Computed values

Formula & Symmetry & Case & Method & Remark & Result \\
\hline
kesterite-type Cu$_2$ZnSnSe$_4$ & - & Ge$_\text{Sn}$ defect, 1 in every 4 substituted & hybrid DFT (HSE06) & - & calculated gap between filled and empty levels 0.853 eV \\
NaCl-type YS & - & Se$_\text{S}$ defect, 25% Se doping & BLYP & - & density of states within about 0.4 eV of the Fermi level 0.503 states/eV per atom \\
MgZrNi$_2$ & Amm2, No. 38 & (010) facet, film thickness 5.0 Å & hybrid DFT (HSE06) & - & calculated band gap 0.00 eV \\
ZnHg3V4O14 & C2 & - & DFT-PBEsol & doubtful: the cell and its end members may not have kept one structure & energy of mixing from Zn2V2O7 and Hg2V2O7 in the C2/m structure 5.006 meV/atom \\
RbCrSe$_2$ & R-3m, No. 166 & (11-20) facet, film thickness 7.6 Å & DFT (r2SCAN) & - & net moment 0.75 μB per atom \\
YPt2Al & R-3m & (11-20) surface, 6.5 Å film & r2SCAN+D3(BJ)+SOC & - & calculated band gap 0.00 eV \\
HgZnSe$_2$ & P-4m2, No. 115 & neutral O$_\text{i}$ defect, periodic cell with 32 atoms & r2SCAN0 & - & calculated widest gap near the Fermi level 1.783 eV; calculated gap between filled and empty levels 1.783 eV \\
Pd$_8$AuSn$_2$ & C2/m, No. 12 & - & PET-OMAD-S (machine-learned potential) & - & lowest optical phonon at the zone centre (negative if imaginary) 74.84 cm⁻¹ \\
Mg$_2$Cd$_3$SSe$_4$ & Imm2, No. 44 & neutral V$_\text{Se}$ defect (next to 3 Cd and 1 Mg), periodic cell with 30 atoms & hybrid DFT (HSE06) & - & calculated widest gap near the Fermi level 2.403 eV; calculated gap between filled and empty levels 2.403 eV \\
NbVC & Pnma, No. 62 & - & SevenNet-l3i5 (machine-learned potential) & - & volume 12.6 Å³ per atom \\
Zr3Fe & P4/mmm & - & DFT-PBEsol & - & net moment 0.12 μB per atom \\
AgIn$_4$AlSe$_8$ & P-42m, No. 111 & neutral V$_\text{Se}$ defect (next to 1 Al and 2 In), periodic cell with 28 atoms & DFT (r2SCAN) & - & mean outward shift of the defect site's first shell of neighbours 0.185 Å; largest shift of a host atom 1.647 Å \\